Calculated properties

Calculations on a dilute Nb solute in B82-Zr2Al [P63/mmc] with DFT (r2SCAN) (remark: it replaces Zr) yield a heat of solution at saturation of 0.26 eV, a change of volume of -6.2 Å³ per solute atom and a strongest binding with a neighbouring vacancy of 0.07 eV.